compound; symmetry; system; theory; remark; result
Ta5Ru6Pt; Immm; -; r2SCAN+SOC; -; N(E) within ~0.4 eV of E_F 0.534 states/eV per atom
cubic Laves phase Co2Ta; -; Al_{Co}, 1 in 16; DFT (PBEsol); -; "N(E) within ~0.4 eV of E_F 1.331 states/eV per atom; total magnetic moment per cell 0.000 μB; maximum spin magnetic moment on a single atom 0.000 μB"
As4V; C2/c; -; hybrid DFT (HSE06); -; N(E) within ~0.4 eV of E_F 0.388 states/eV per atom
PtNi5Al6; Pmmm; neutral O interstitial, 24-atom cell; DFT (r2SCAN); -; N(E) within ~0.4 eV of E_F 0.357 states/eV per atom
SrIrRh2Ga4; R-3m; Na substituting for Sr, 1 in 4; OFR2; -; N(E) within ~0.4 eV of E_F 0.373 states/eV per atom
AgCa2Ni3Sb4; P-4m2; -; DFT (LDA); -; N(E) within ~0.4 eV of E_F 0.478 states/eV per atom
RbTi5Se8; C2/m; neutral Se vacancy (site 1 of 4), 28-atom cell; DFT (LDA); -; N(E) within ~0.4 eV of E_F 0.820 states/eV per atom
NbSnTi2; P42/mmc; -; DFT (LDA); -; N(E) within ~0.4 eV of E_F 1.420 states/eV per atom
ε-OTi; -; Pt_{Ti} (6-fold site), 1 in 18; MS1; -; N(E) within ~0.4 eV of E_F 0.235 states/eV per atom
C3HfTi5; C2/m; -; HSEsol; -; N(E) within ~0.4 eV of E_F 0.431 states/eV per atom
CaCu4Si3; P4/mmm; -; DFT (LDA); -; N(E) within ~0.4 eV of E_F 0.364 states/eV per atom
Ag3La4Pd; Pmm2; neutral La_{i}, 32-atom cell; hybrid DFT (HSE06); -; N(E) within ~0.4 eV of E_F 0.763 states/eV per atom
IrPt2; P-3m1; -; DFT (PBEsol); -; N(E) within ~0.4 eV of E_F 1.373 states/eV per atom
Ba2Bi3Pd4Sb; C222; Pt_{Pd} (site 2 of 3), 1 in 12; hybrid DFT (HSE06); -; N(E) within ~0.4 eV of E_F 0.433 states/eV per atom
A15 Cr3Ir; -; Ag_{Ir}, 1 in 8; DFT (PBEsol); -; N(E) within ~0.4 eV of E_F 1.346 states/eV per atom
PtTa2; I4/mcm; -; mBEEF; -; N(E) within ~0.4 eV of E_F 0.688 states/eV per atom
H5La2; I41/amd; -; DFT (r2SCAN); -; N(E) within ~0.4 eV of E_F 0.169 states/eV per atom
Pd5Au2Cu; I4/mmm; -; DFT (r2SCAN); -; N(E) within ~0.4 eV of E_F 0.975 states/eV per atom
Ta3W13; Amm2; neutral V_{Ta} (next to 1 Ta and 7 W), 32-atom cell; DFT (r2SCAN); -; N(E) within ~0.4 eV of E_F 0.475 states/eV per atom
Ag12MgSn3; P4/mmm; neutral V_{Ag} (site 4 of 5), 32-atom cell; BLYP; -; N(E) within ~0.4 eV of E_F 0.325 states/eV per atom
Hf2NbSe2Te4; P3m1; -; mBEEF; -; N(E) within ~0.4 eV of E_F 0.343 states/eV per atom
rutile O2W; P42/mnm; S_{O}, 6.25% S; hybrid DFT (HSE06); doubtful: the cells may differ in a second way, such as a distortion that only some of them made, so their differences needn't come from the stated change; N(E) within ~0.4 eV of E_F 0.186 states/eV per atom
MgPPd3; P-1; neutral P_{Pd} (site 1 of 3), 30-atom cell; DFT (r2SCAN); -; N(E) within ~0.4 eV of E_F 0.373 states/eV per atom
ReTe4W; P-1; -; r2SCAN+D3(BJ); -; N(E) within ~0.4 eV of E_F 0.313 states/eV per atom
Ca2YCu2; P4/mbm; Co substituting for Cu, 1 in 12; vdW-DF-C09; -; N(E) within ~0.4 eV of E_F 0.793 states/eV per atom
Ir3Ni; P-6m2; neutral Ni_{Ir} (next to 9 Ir and 3 Ni), 36-atom cell; DFT (PBEsol); -; N(E) within ~0.4 eV of E_F 1.385 states/eV per atom
CN3Nb8; P-3m1; Cl_{N} (site 2 of 2), 1 in 12; HSE12; -; N(E) within ~0.4 eV of E_F 0.324 states/eV per atom
tetragonal Pt2Si; -; Sb_{Pt}, 1 in 16; DFT (PBEsol); -; N(E) within ~0.4 eV of E_F 0.373 states/eV per atom
B4Ca2CoRu3; P-4m2; C_{B} (next to 4 Ru), 1 in 16; DFT (r2SCAN); -; N(E) within ~0.4 eV of E_F 0.425 states/eV per atom
PdScSi; P31m; -; optB88-vdW; -; N(E) within ~0.4 eV of E_F 0.550 states/eV per atom
AlC4GaHf6Ta4; Cm; -; DFT (r2SCAN); -; N(E) within ~0.4 eV of E_F 0.532 states/eV per atom
BPt2; P63/mmc; -; optB88-vdW; -; N(E) within ~0.4 eV of E_F 0.505 states/eV per atom